PBEsol run on hexagonal TaNbC₂ (P6̄m2), on the lattice of TaNbN2 finished: nearest-neighbor distance averaged over all atoms = 2.216 Å, average of the 6 shortest interatomic distances from the C site = 2.217 Å
PBEsol run on monoclinic Ta₅Nb (P2/m), +2.4% uniaxial strain along [001], other dimensions held finished: nearest-neighbor distance averaged over all atoms = 2.835 Å, minimum first-shell distance around Ta = 2.835 Å, maximum first-shell Ta–neighbour separation r_max = 3.361 Å
PBEsol run on GeSb₂SeTe₃, sheet, +0.5% uniaxial strain along a shortest lattice vector finished: nearest-neighbor distance averaged over all atoms = 2.912 Å, separation of the outermost nuclei along the surface normal = 10.61 Å, minimum first-shell distance around Te = 2.780 Å, maximum first-shell Te–neighbour separation r_max = 3.177 Å, in-plane strain perpendicular to the loading direction = -0.131 %
PBEsol run on tetragonal Sr₂ZrTiO₆ (I4/m), +3% biaxial strain in the (110) plane, other dimensions held finished: nearest-neighbor distance averaged over all atoms = 2.137 Å, minimum first-shell distance around O = 1.951 Å, maximum first-shell O–neighbour separation r_max = 2.132 Å
PBE+D3(BJ) run on trigonal PbHfN₂ (P3m1), on the lattice of PbTiN2 finished: nearest-neighbor distance averaged over all atoms = 2.087 Å, average of the 4 shortest interatomic distances from the Hf site = 2.022 Å
r²SCAN run on InSbSeTe₂, sheet, on the lattice of BiSbSeTe2 finished: nearest-neighbor distance averaged over all atoms = 2.947 Å, separation of the outermost nuclei along the surface normal = 6.693 Å, average of the 6 shortest interatomic distances from the In site = 2.946 Å
r²SCAN run on SnSi11 (C222), on the lattice of GeSi11 finished: nearest-neighbor distance averaged over all atoms = 2.464 Å, average of the 6 shortest interatomic distances from the Sn site = 2.724 Å
LDA run on SrTiO3 (P4/mbm), on the lattice of SrHfO3 finished: nearest-neighbor distance averaged over all atoms = 2.177 Å, average of the 6 shortest interatomic distances from the Ti site = 2.018 Å
PBE run on tetragonal TiRuPtSi₂ (I4̄m2), on the lattice of ZrRuPtSi2 finished: nearest-neighbor distance averaged over all atoms = 2.492 Å, average of the 16 shortest interatomic distances from the Ti site = 3.116 Å
PBE run on rhombohedral nickelous oxide (R3̄m), +5.4% shear strain between [11-20] and [1-100] finished: nearest-neighbor distance averaged over all atoms = 2.063 Å, minimum first-shell distance around Ni = 2.063 Å, maximum first-shell Ni–neighbour separation r_max = 2.129 Å
PBEsol run on SbRhS₄, sheet finished: nearest-neighbor distance averaged over all atoms = 2.407 Å, separation of the outermost nuclei along the surface normal = 2.962 Å, unit cell dimension a = 3.584 Å, b-axis lattice constant = 12.32 Å, average of the 8 shortest interatomic distances from the Sb site = 2.791 Å
PBE run on tetragonal BaCaTi₂O₆ (P4/mmm), +3.6% shear strain between [110] and [001] finished: nearest-neighbor distance averaged over all atoms = 2.085 Å, minimum first-shell distance around Ti = 1.904 Å, maximum first-shell Ti–neighbour separation r_max = 2.053 Å
PBEsol run on In2AlAs3 (Imm2), on the lattice of In2GaAs3 finished: nearest-neighbor distance averaged over all atoms = 2.515 Å, average of the 4 shortest interatomic distances from the Al site = 2.471 Å
PBE+D3(BJ) run on orthorhombic Nb₂WMoSe₈ (Imm2), +3% biaxial strain in the (010) plane, other dimensions held finished: nearest-neighbor distance averaged over all atoms = 2.584 Å, minimum first-shell distance around W = 2.562 Å, maximum first-shell W–neighbour separation r_max = 2.570 Å
PBE run on cubic TiCrCo₄ (F4̄3m), -2.25% biaxial strain in the (001) plane, other dimensions held finished: nearest-neighbor distance averaged over all atoms = 2.417 Å, minimum first-shell distance around Cr = 2.692 Å, maximum first-shell Cr–neighbour separation r_max = 2.829 Å
PBEsol run on trigonal HgZnS₂ (P3m1), +6.75% shear strain between [1-100] and [11-20] finished: nearest-neighbor distance averaged over all atoms = 2.390 Å, minimum first-shell distance around S = 2.304 Å, maximum first-shell S–neighbour separation r_max = 2.533 Å
PBE run on PbZrO3 (I4/m), on the lattice of PbTiO3 finished: nearest-neighbor distance averaged over all atoms = 2.030 Å, average of the 4 shortest interatomic distances from the Zr site = 1.990 Å
PBE run on orthorhombic WCu (Cmmm), on the lattice of WAg finished: nearest-neighbor distance averaged over all atoms = 2.704 Å, average of the 14 shortest interatomic distances from the Cu site = 2.992 Å
PBEsol run on monoclinic PbSi₂N₄ (Cc), on the lattice of GeSi2N4 finished: nearest-neighbor distance averaged over all atoms = 1.744 Å, average of the 4 shortest interatomic distances from the Pb site = 2.034 Å
PBEsol run on trigonal MoNbN (P3m1), on the lattice of TaNbN finished: nearest-neighbor distance averaged over all atoms = 2.134 Å, average of the 3 shortest interatomic distances from the Mo site = 2.116 Å
PBE run on orthorhombic VTaSi₂ (Cmmm), on the lattice of HfTaSi2 finished: nearest-neighbor distance averaged over all atoms = 2.624 Å, average of the 12 shortest interatomic distances from the V site = 2.858 Å
PBEsol run on trigonal Ba₂HfTiSe₆ (P3̄m1), +3% uniaxial strain along [0001], other dimensions held finished: nearest-neighbor distance averaged over all atoms = 2.769 Å, minimum first-shell distance around Ba = 3.509 Å, maximum first-shell Ba–neighbour separation r_max = 3.851 Å
PBE run on trigonal Hf₃Nb₃Al₂C₄ (P3̄m1), +1.5% uniaxial strain along [0001], other dimensions held finished: nearest-neighbor distance averaged over all atoms = 2.346 Å, minimum first-shell distance around Nb = 2.192 Å, maximum first-shell Nb–neighbour separation r_max = 2.280 Å
r²SCAN run on trigonal Pd₉In₂Sn (P3̄m1), on the lattice of Ag9In2Sn finished: nearest-neighbor distance averaged over all atoms = 2.945 Å, average of the 12 shortest interatomic distances from the Pd site = 2.971 Å
PBEsol run on tetragonal SrVSb₂ (I4/mmm), +1% biaxial strain in the (110) plane, other dimensions held finished: nearest-neighbor distance averaged over all atoms = 2.932 Å, minimum first-shell distance around Sb = 2.723 Å, maximum first-shell Sb–neighbour separation r_max = 2.991 Å
PBEsol run on hexagonal manganese monoselenide (P6₃/mmc), +1.5% biaxial strain in the (10-10) plane, other dimensions held finished: nearest-neighbor distance averaged over all atoms = 2.623 Å, minimum first-shell distance around Se = 2.623 Å, maximum first-shell Se–neighbour separation r_max = 2.638 Å
PBEsol run on rhombohedral Hf₂Zr₃N₅ (R3̄m), +2.4% uniaxial strain along [1-100], other dimensions held finished: nearest-neighbor distance averaged over all atoms = 2.257 Å, minimum first-shell distance around N = 2.238 Å, maximum first-shell N–neighbour separation r_max = 2.340 Å
PBE run on Ruddlesden-Popper distrontium stannate (I4/mmm), +1.5% biaxial strain in the (001) plane, other dimensions held finished: nearest-neighbor distance averaged over all atoms = 2.177 Å, minimum first-shell distance around O = 2.080 Å, maximum first-shell O–neighbour separation r_max = 2.091 Å
r²SCAN run on AlB2-type HfB2 (P6/mmm), +1.6% uniaxial strain along [0001], other dimensions held finished: nearest-neighbor distance averaged over all atoms = 2.049 Å, minimum first-shell distance around Hf = 2.529 Å, maximum first-shell Hf–neighbour separation r_max = 2.529 Å
PBEsol run on cubic NiPt (Pm3̄m), on the lattice of NiHg finished: nearest-neighbor distance averaged over all atoms = 2.683 Å, average of the 8 shortest interatomic distances from the Pt site = 2.683 Å
PBEsol run on tetragonal BST 50/50 (P4mm), +3% biaxial strain in the (001) plane, other dimensions held finished: nearest-neighbor distance averaged over all atoms = 2.103 Å, minimum first-shell distance around Sr = 2.723 Å, maximum first-shell Sr–neighbour separation r_max = 2.863 Å
PBE+D3(BJ) run on Hf4Se7Te (Pm), +3% biaxial strain in the (001) plane, other dimensions held finished: nearest-neighbor distance averaged over all atoms = 2.702 Å, minimum first-shell distance around Se = 2.668 Å, maximum first-shell Se–neighbour separation r_max = 2.699 Å